Crystal  Method  Remark  Result
P4_2/mnm TiO2(110) with an I-42d CdGeAs2(101) overlayer  r2SCAN+rVV10 with HSE06 band edges  -  hole barrier from the film into the substrate 2.77 eV; electron barrier from the substrate into the film -0.146 eV
I4/mmm Ba2ZrO4(001) with a F-43m TaRuSb(110) overlayer  r2SCAN+rVV10 with HSE06 band edges  -  hole barrier from the film into the substrate 4.27 eV; electron barrier from the substrate into the film 0.903 eV
P3_221 SiO2(10-11)/P4_2/mnm TiO2(100), fit 2  r2SCAN+rVV10  -  minimum interfacial distance 1.60 Å
a-Be0.7Si0.3O1.3 in contact with GaN  r2SCAN with hybrid band edges  a learned potential made the glass; this method failed a lab check: barrier for electrons  conduction band offset (CBO, the insulator relative to the semiconductor) 3.74 eV